Calculated properties

Within transition-state theory on r²SCAN+rVV10, Mo(CO)6 adsorbed on a full inhibitor layer of benzotriazole (bound by benzotriazole → C6H4N3* + ½ H2; 5.0 per nm²), less one molecule per cell, on TiN(100) (clean surface) (A = 1.78 nm², P = 10 Pa) (remark: not checked against measurements; with estimated vibrations) is found to have a log10 of the fractional coverage of physisorbed or chemisorbed intact molecules in equilibrium with the gas at 250 °C, not counting reactions of -9.6.

Within ωB97M-V//r²SCAN+rVV10, tetrakis(dimethylamido)hafnium adsorbed on a full inhibitor layer of acetic acid (bound by AcOH + OH* → C2H3O2* + H2O; 6.7 per nm²), less one molecule per cell, on amorphous HfO2 film surface with an areal OH density of 6.7/nm² (A = 1.19 nm² per cell) (remark: not checked against measurements; one patch of a glass that a learned potential made) is found to have an E_ads of the molecule (negative = bound) of -1.39 eV.

The reaction O-[C3H9Si]* + Ir(MeCp)(chd) → O-Ir(chd)* + [C3H9Si]MeCp (Ir(MeCp)(chd) = (1,3-cyclohexadiene)(methylcyclopentadienyl)iridium) at a full inhibitor layer of (dimethylamino)trimethylsilane (bound by SiMe3(NMe2) + H* → SiC3H9* + C2H7N; 2.8 per nm²), less one molecule per cell, on amorphous SiO2 with 4.1 OH per nm² (1.45 nm² cell) was studied in ωB97M-V//r²SCAN+rVV10 (remark: not checked against measurements; from a constrained structure, not a true saddle; one patch of a glass that a learned potential made; the slab has a lower form), where its ETS relative to the separated reactants equals 2.71 eV and its activation energy from the adsorbed state equals 3.52 eV.

Within transition-state theory on rev-vdW-DF2//r²SCAN+rVV10, the reaction Mo(C6H6)2 → C12H11Mo* + H* (by C-H scission) at a full inhibitor layer of aniline (bound by aniline → C6H6N* + ½ H2; 2.7 per nm²), less one molecule per cell, on W(110) (clean surface) (A = 1.48 nm², P = 10 Pa) (remark: not checked against measurements; a by-product's leaving isn't counted; a spectator ligand has slipped on or left its metal; a structure isn't fully relaxed; an unconfirmed saddle; other bonds change too; with estimated vibrations) is found to have a common logarithm of the net per-site reaction rate in s⁻¹ at 150 °C, competition from other reactions ignored of 4.2, a common logarithm of the net per-site reaction rate in s⁻¹ at 250 °C, competition from other reactions ignored of 4.2 and a common logarithm of the net per-site reaction rate in s⁻¹ at 350 °C, competition from other reactions ignored of 4.1.